{"formula": "SiC", "sg": "No. 186", "case": "H interstitial at a threading edge dislocation, polytype 4H, 1/3⟨11-20⟩(1-100) slip system, ξ = [0001], minimum-energy core among those found, linear defect density of 1 per 10.1 Å", "xc": "HSE06 on r2SCAN geometries", "remark": "the same calculation in r2SCAN missed its lab check in Si; may not be converged with the cell's size; a better reconstructed core would probably bind less", "binding energy to the dislocation (positive if they attract, Fermi level 0.97 eV above the valence band) [eV]": 3.29, "binding energy to the dislocation (positive if they attract, Fermi level 1.89 eV above the valence band) [eV]": 4.08}
{"formula": "process HF + SiCl(OH)2(NHSiH3) → SiH3(NH2) + SiFCl(OH)2 in the aqueous phase", "case": "undissociated species, c = 1 mol/L, pure H2O as implicit solvent only", "xc": "ωB97M-V/SMD//B3LYP-D4", "remark": "checked against only a few measurements; the continuum hydrates HF too weakly", "Gibbs energy of reaction at 25 °C [kJ/mol]": -61.2, "electronic energy of reaction [kJ/mol]": -55.2}
{"formula": "reaction NH* → H* + N* on Si-terminated ZrSi2(021) (axes c < a < b)", "xc": "optB88-vdW//rev-vdW-DF2", "remark": "not checked against measurements", "reaction energy (each species adsorbed separately) [eV]": 0.06}
{"formula": "ScF3(100) surface at its five-coordinated site", "case": "reaction Sc* + 3 F* + Sn(acac)2(g) → Sc vacancy + ScF2(acac)(g) + SnF(acac)(g) at a top Sc atom (originally bonded to 5 F), cell area 1.62 nm²", "xc": "ωB97M-V//r2SCAN+rVV10", "remark": "r2SCAN+rVV10 missed its lab check on which materials etch; the vacancy's form may be peculiar to r2SCAN+rVV10", "overall reaction energy per atom removed [eV]": 4.34}
{"formula": "gaseous Rh(NMe2)2", "case": "name: bis(dimethylamido)rhodium", "xc": "ωB97M-V//ωB97X-D3(BJ)", "remark": "a ground state's spin is unsure; spin-contaminated", "change in the cation's energy on relaxing from the neutral's geometry [eV]": -0.20, "change in the anion's energy on relaxing from the neutral's geometry [eV]": -0.01}
{"formula": "RuAl", "sg": "No. 221", "case": "unsupported Ø 0.58 nm nanowire with [100] axial orientation, made, 6 atoms/cell, cell formula Al3Ru3, 300 K, I ∥ wire axis", "xc": "RPBE on rescaled r2SCAN geometries", "remark": "not checked against measurements", "ballistic conductance (Fermi level shifted by -0.2 eV) [G₀]": 6.31, "ballistic conductance (Fermi level shifted by -0.1 eV) [G₀]": 5.34, "ballistic conductance (Fermi level shifted by +0.1 eV) [G₀]": 5.47, "ballistic conductance (Fermi level shifted by +0.2 eV) [G₀]": 4.70}
{"formula": "amorphous In-Ga-Zn oxide (In:Ga:Zn = 1:4:1)", "case": "O atom (bonded to 1 In and 2 Ga; 3.46 Å from the defect) at interstitial H (charge -1; as H on metal; nearest metals Zn at 1.6 Å, Ga at 1.8 Å, Ga at 2.7 Å, Ga at 3.4 Å and Ga at 3.4 Å)", "xc": "HSE06 on r2SCAN geometries", "remark": "such values missed their lab check; a learned potential made the glass; usually not the lowest form at this charge", "quadrupole coupling C_Q of ¹⁷O [MHz]": 3.57}
{"formula": "a (001) superlattice of perovskite SrTiO3 and BaTiO3", "case": "1 and 1 cation planes in turn, stress-free, space group Cm, pseudocubic axes a ≤ b", "xc": "r2SCAN+rVV10", "remark": "not checked against measurements", "lattice constant a [Å]": 3.951, "lattice constant b [Å]": 3.951, "lattice constant c [Å]": 3.949, "volume per formula unit [Å³]": 61.64, "mean bond angle at the anions that join octahedra [degrees]": 174.0, "largest deviation of a cell angle from 90° [degrees]": 0.1}
{"formula": "H3O⁺-promoted hydrolysis of the Si–N bond of the Si3N4 model cluster Si(NH2)2F-NHSiH3 in water", "case": "associative pathway, 2 additional explicit waters, etchant concentration 1 mol/L", "xc": "r2SCAN-D4/SMD//B3LYP-D4", "remark": "this method missed its lab check; the change with temperature is unreliable; probably overstates the barrier, as another protonated group would leave first; another path, with a much lower barrier, may be taken instead; ωB97M-V's Si-N barriers are far below those from measured etch rates", "log10 of the Eyring rate per bond in s⁻¹ (80 °C, 1 mol/L of etchant)": 8.0, "log10 of the Eyring rate per bond in s⁻¹ (160 °C, 1 mol/L of etchant)": 8.5}
{"formula": "Mg-doped InP (F-43m, 3.1×10²⁰ cm⁻³, 1.56% of In sites substituted)", "case": "ordered doping with neutral centers, lattice parameters constrained to undoped r2SCAN+rVV10 values, excluding spin-orbit coupling", "xc": "r²SCAN", "remark": "the same calculation in HSE06 missed its lab check", "rise of the absorption edge (undoped host with as many holes in rigid bands) [eV]": 0.214, "optical effective mass (undoped host with as many holes in rigid bands) [m_e]": 0.496, "unscreened plasma energy (undoped host with as many holes in rigid bands) [eV]": 0.923}
{"formula": "bcc Ta/fcc Ir heterointerface with Ta(110) ∥ Ir(111) as the contact planes", "case": "stacking from bottom to top, 5:6 coincidence cell, strain ≤ 0.6%, close-packed rows rotated by 19° from one crystal to the next", "xc": "r²SCAN", "remark": "this method missed its lab check; an idealized interface", "work of adhesion (between the lower Ta and the upper Ir) [J/m²]": 5.71}
{"formula": "LiZrSe2", "sg": "No. 164", "case": "at the r2SCAN equilibrium geometry", "xc": "HSE06 + Boltzmann transport with a constant mean free path", "remark": "not checked against measurements; the lattice has imaginary phonons at 295 K in one or more functionals", "transverse orbital magnetoresistance Δρ/ρ (averaged over three axes, with field times mean free path at 100 T nm) [%]": 0.27, "transverse orbital magnetoresistance Δρ/ρ (averaged over three axes, with field times mean free path at 1000 T nm) [%]": 17, "longitudinal orbital magnetoresistance Δρ/ρ (averaged over three axes, with field times mean free path at 100 T nm) [%]": 0.11, "longitudinal orbital magnetoresistance Δρ/ρ (averaged over three axes, with field times mean free path at 1000 T nm) [%]": 8.8}
{"formula": "pair of cubic L1_2 Al3Sc(111) leads joined through 15 × 10¹⁴ atoms cm⁻² of oxygen", "case": "listed from the bottom up, close-packed rows parallel, the two leads twinned", "xc": "r²SCAN", "remark": "this method missed its lab check; an idealized interface; the parted faces rebuild; a lower structure may exist", "work of separation (at the weakest cut) [J/m²]": 1.40}
{"formula": "gas-phase dissociation MoCp2Br2⁺ → MoCp2Br⁺ + Br", "xc": "ωB97M-V//ωB97X-D3(BJ)", "remark": "not checked against measurements; a ground state's spin is unsure", "dissociation energy at 0 K [eV]": 1.87}
{"formula": "amorphous Ga-Zn oxide (Ga:Zn = 1:5)", "case": "O atom (neighbours Zn at 1.97 Å (which has 4 O), Ga at 1.97 Å (5 O), Zn at 2.03 Å (5 O); 3.22 Å from the defect) at an O vacancy holding two H (charge 0; as two H on metals; the missing O was bonded to 2 Ga and 1 Zn; nearest metals Ga at 1.7 Å, Zn at 1.9 Å, Ga at 2.9 Å, Zn at 3.4 Å and Zn at 3.6 Å)", "xc": "HSE06 on r2SCAN geometries", "remark": "such values missed their lab check; a learned potential made the glass; includes a lasting rearrangement of the glass", "quadrupole coupling C_Q of ¹⁷O [MHz]": 5.53, "field-gradient asymmetry η": 0.44}
{"formula": "otherwise hydrogen-covered silicon (110) surface", "case": "reaction SiH2Cl* → SiH* + HCl(g) (elimination from an adsorbed fragment; the group's Cl leaves with one of its own H atoms) at two bonded surface atoms (Si-SiH2Cl and Si-H), surface supercell of 1.25 nm²", "xc": "ωB97M-V//r2SCAN+rVV10 with a CCSD(T) cluster correction", "remark": "not checked against measurements", "activation barrier [eV]": 3.12, "reverse barrier (from the adsorbed products) [eV]": 0.12, "overall barrier (largest rise from any state to a later one, desorption included) [eV]": 3.12}
{"formula": "stepped Rh(211) with one Rh atom at a depth of 4.5 Å replaced by Cu", "xc": "BEEF-vdW on rescaled rev-vdW-DF2 geometries", "remark": "the same calculation in rev-vdW-DF2 missed its lab check on pure metals", "substitution energy (Cu taken from solid Cu, Rh returned to solid Rh) [eV]": 0.36}
{"formula": "InGaZnO4 in a low-density amorphous state at 5.24 g/cm³", "case": "Ga atom (neighbours O at 1.92, 1.94 and 1.96 Å; nearest metal Zn at 3.09 Å; 1.81 Å from the defect) with the most spin in its sphere at an O vacancy holding one H (charge 0; as H on metal; the missing O was bonded to 2 Ga and 1 Zn; nearest metals Ga at 1.8 Å, Ga at 2.0 Å, Zn at 2.3 Å, In at 3.4 Å and In at 3.9 Å)", "xc": "LAK on r2SCAN geometries", "remark": "not checked against measurements; a learned potential made the glass; it may ionize in a larger cell; the isotropic part lacks core polarization; this form is never the stable one in HSE06", "isotropic ⁶⁹Ga hyperfine coupling [MHz]": 4316, "principal ⁶⁹Ga hyperfine value (smallest in size) [MHz]": 4243, "principal ⁶⁹Ga hyperfine value (middle in size) [MHz]": 4246, "principal ⁶⁹Ga hyperfine value (largest in size) [MHz]": 4458}
{"formula": "In-Ga-O in the amorphous phase (In:Ga at. ratio 1:2)", "case": "O atom (bonded to 1 In and 2 Ga; 3.11 Å from the defect) at an O vacancy holding one H (charge -1; as H on metal; the missing O was bonded to 1 In and 3 Ga; nearest metals In at 2.0 Å, Ga at 2.1 Å, Ga at 2.2 Å, Ga at 2.4 Å and Ga at 3.2 Å)", "xc": "r²SCAN", "remark": "not checked against measurements; a learned potential made the glass; metals trap two of the electrons, and in HSE06 such forms are almost never as stable as charge +1; without the cell's charged background, about 0.2 eV higher per unit of positive charge; with the core hole its sign may differ", "initial-state O 1s binding-energy shift (relative to its element's mean in the defect-free film) [eV]": -0.42, "initial-state O 1s binding-energy shift (relative to the same atom without the defect) [eV]": 0.12}
{"formula": "β-Si3N4(0001) with surface densities of 6.0 nm⁻² for NH2 and 6.0 nm⁻² for NH", "case": "band of the bend of NH bonded to Hf and Si (mixed with the symmetric N-C stretch of CH3 bonded to N; one mode per cell) at the reacting site after the step N-H* + Hf(NMe2)4 → N-Hf(NMe2)3* + HNMe2, simulation cell of 1.5 nm²", "xc": "rev-vdW-DF2", "remark": "not checked against measurements; the product may have lower forms", "infrared intensity (per cell, field normal to the surface) [km/mol]": 140}
{"formula": "isolated Zn adatom on single-layer MoS2", "xc": "r2SCAN+rVV10", "remark": "this method missed its lab check on barriers", "hopping diffusion barrier in the easiest direction [eV]": 0.019}
{"formula": "4H-SiC:B (P63mc, 0.781% of C sites, [B] = 3.8×10²⁰ cm⁻³)", "case": "neutral dopants periodically arranged on quasi-cubic sites (4 Si neighbors, symmetry 3m), undoped lattice constants from r2SCAN, SOC omitted", "xc": "LAK on r2SCAN geometries", "remark": "not checked against measurements", "computed band gap of the undoped host [eV]": 3.008}
{"formula": "the aqueous equilibrium [RuO(H2O)5]²⁺ + NH3 ⇌ [RuO(NH3)(H2O)4]²⁺ + H2O", "xc": "ωB97M-V/SMD//B3LYP-D4 with 12 explicit outer waters", "remark": "not checked against measurements, and ωB97M-V/SMD's mean absolute error on binding constants is 1.8 log units", "log10 of the equilibrium constant at 25 °C": 9.0, "standard Gibbs energy of reaction at 25 °C [kJ/mol]": -51.3}
{"formula": "surface decomposition of CHCHCHCH* to CHCHCHC* + H* on the Si termination of TiSi2(111) in the C54 phase", "xc": "rev-vdW-DF2", "remark": "this method missed its lab check", "activation barrier from the adsorbed reactant [eV]": 1.05}